Calculated properties

Al_Zr near the a-ZrO2/a-Al2O3 interface, site in the amorphous ZrO2 film, 2.7 Å off interface 1, CN = 8 (O) by HSE06 (remark: one site in one model; a metastable level; includes a wider rearrangement of the stack; involves a charge at which the stack's own anions bond to each other; this method missed its lab check) => transition level above valence band of amorphous ZrO2 (+1/0) 1.94 eV, transition level below conduction band of amorphous ZrO2 (+1/0) 3.12 eV, transition level above valence band of amorphous Al2O3 (+1/0) 1.98 eV, transition level below conduction band of amorphous Al2O3 (+1/0) 3.46 eV